DFT results

DFT-r2SCAN gives a (120)-oriented surface of InGa2AlO6 [Pna21] a surface energy of 1.58 J/m2.
PBE0 predicts that Lu17Al6WO36 [P1] (remark: the magnetic order is undecided) has a largest atomic magnetic moment of 1.45 μ_B and a magnetization of 0.05 T.